First-principles data

r2SCAN+rVV10 predicts that the PtS(101)/CsAu(110) interface has a work of separation of 0.968 J/m², a shortest distance across of 2.70 Å and an interface dipole of 2.38 eV.
r2SCAN+rVV10 predicts that the PrPt2(111)/tetragonal PbTiO3(100) interface (remark: this method failed a lab check: work of separation) has a work of separation of 2.75 J/m².
r2SCAN+rVV10 gives the RuAl(110)/SrAgP(0001) interface, fit 3 (remark: this method failed a lab check: work of separation) a work of separation of 2.51 J/m².
r2SCAN+rVV10 predicts that Pmc21 InGaN2(010) [wurtzite (10-10)] on Cmcm InPO4(011), fit 2 has a work of separation of 1.39 J/m², a shortest distance across of 1.94 Å and an interface dipole of -1.16 eV.
r2SCAN+rVV10 gives the NaI(100)/CaTe(100) interface a work of separation of 0.589 J/m², a shortest distance across of 3.13 Å and an interface dipole of -0.446 eV.
r2SCAN+rVV10 gives the TiTc(110)/ZrIr3(110) interface a work of separation of 5.52 J/m², a shortest distance across of 2.40 Å and a contact potential of -0.247 eV.
r2SCAN+rVV10 predicts that the LaOF(100)/Ge(110) interface, fit 3 has a work of separation of 1.25 J/m², a shortest distance across of 1.92 Å and an interface dipole of -3.02 eV.
r2SCAN+rVV10 gives the CeO2(110)/ZnSe(110) interface a work of separation of 1.18 J/m², a shortest distance across of 1.95 Å and an interface dipole of -2.14 eV.
r2SCAN+rVV10 gives the Ru(0001)/MgCO3(10−14) interface (remark: this method failed a lab check: a work of adhesion's change between two substrates) a work of separation of 0.670 J/m², a work of adhesion (at most twice the metal's surface energy) of 0.670 J/m² and a contact angle of 142 degrees.
r2SCAN+rVV10 gives the HfC(100)/ferroelectric orthorhombic HfO2(100) interface (remark: this method failed a lab check: work of separation) a work of separation of 2.07 J/m².
r2SCAN+rVV10 gives Ibam Ba2ZnAs2(010) on Fm-3m BaSe(100) a work of separation of 0.823 J/m², a shortest distance across of 3.26 Å and an interface dipole of -0.316 eV.
r2SCAN+rVV10 gives the SrMg(110)/TiRu(110) interface a work of separation of 2.25 J/m², a shortest distance across of 2.81 Å and a contact potential of -1.81 eV.
r2SCAN+rVV10 gives the Na(110)/Nb5Si3(100) interface, fit 4 a work of separation of 1.37 J/m², a shortest distance across of 2.90 Å and a contact potential of -1.47 eV.
r2SCAN+rVV10 predicts that the HgI2(001)/CdSnAs2(100) interface has a work of separation of 0.384 J/m², a shortest distance across of 2.55 Å and an interface dipole of 0.490 eV.
r2SCAN+rVV10 gives the Ta(110)/MgS(100) interface, fit 2 (remark: this method failed a lab check: work of separation) a work of separation of 1.43 J/m².
r2SCAN+rVV10 predicts that the Mg(10-10)/IrO2(110) interface has a work of separation of 3.57 J/m², a shortest distance across of 1.93 Å and a contact potential of -2.39 eV.
r2SCAN+rVV10 predicts that the TaRu(111)/CaMg2As2(10-11) interface (remark: this method failed a lab check: work of separation) has a work of separation of 2.24 J/m².
r2SCAN+rVV10 predicts that the ZrTe3(001)/Pt2Si(100) interface, fit 3 has a work of separation of 0.965 J/m², a shortest distance across of 2.71 Å and a contact potential of -0.407 eV.
r2SCAN+rVV10 predicts that the Ir2P(100)/Rh2P(100) interface, fit 3 has a work of separation of 5.62 J/m², a shortest distance across of 2.68 Å and a contact potential of 0.634 eV.
r2SCAN+rVV10 gives the Au(111)/Ba3GeO(010) interface (remark: this method failed a lab check: work of separation) a work of separation of 1.20 J/m².
r2SCAN+rVV10 gives the tetragonal HfO2(001)/Ag2BaSnS4(001) interface a work of separation of 0.550 J/m², a shortest distance across of 2.31 Å and an interface dipole of 0.340 eV.
r2SCAN+rVV10 gives the BaMg2P2(0001)/trigonal Pr2O3(0001) interface, fit 2 a work of separation of 1.15 J/m², a shortest distance across of 1.96 Å and an interface dipole of 0.144 eV.
r2SCAN+rVV10 predicts that the ZnFe2O4(111)/AlN(10-10) interface has a work of separation of 3.00 J/m², a shortest distance across of 1.83 Å and an interface dipole of -0.133 eV.
r2SCAN+rVV10 gives the Mg(10-11)/RhTe(10-10) interface a work of separation of 1.60 J/m², a shortest distance across of 2.63 Å and a contact potential of -0.913 eV.
r2SCAN+rVV10 gives the HfO2(010) [Pbca]/monoclinic HfZrO4(001) [ferroelectric hafnia (100)] interface a work of separation of 3.72 J/m², a shortest distance across of 2.04 Å and an interface dipole of -0.331 eV.
r2SCAN+rVV10 predicts that the cubic ZnS(110)/K3OI(110) interface, fit 2 has a work of separation of 0.856 J/m², a shortest distance across of 1.87 Å and an interface dipole of 4.78 eV.
r2SCAN+rVV10 gives R-3m Sb(0001) on R-3m Bi(0001) a work of separation of 0.662 J/m², a shortest distance across of 3.41 Å and a contact potential of 0.542 eV.
r2SCAN+rVV10 gives the AlN(10-10)/RuGe(100) interface a work of separation of 2.11 J/m², a shortest distance across of 2.11 Å and an interface dipole of -0.554 eV.
r2SCAN+rVV10 gives the Pt(100)/TbMg(100) interface a work of separation of 5.04 J/m², a shortest distance across of 2.53 Å and a contact potential of 2.90 eV.
r2SCAN+rVV10 predicts that the TaC(100)/ZrB2(10-11) interface, fit 3 has a work of separation of 2.77 J/m², a shortest distance across of 1.60 Å and a contact potential of -0.486 eV.
r2SCAN+rVV10 gives the Pb(111)/SnO2(100) interface (remark: this method failed a lab check: a work of adhesion's change between two substrates) a work of separation of 0.680 J/m², a work of adhesion (at most twice the metal's surface energy) of 0.684 J/m² and a contact angle of 62.0 degrees.
r2SCAN+rVV10 gives the TiN(100)/Ba3P14(011) interface (remark: this method failed a lab check: work of separation) a work of separation of 0.303 J/m².